DFT results

Within DFT-HSE06, GaZn2CuTe4 in I-42m, #121 is found to have a theoretical minimum direct band gap of 1.70 eV and a theoretical band gap with SOC of 1.44 eV.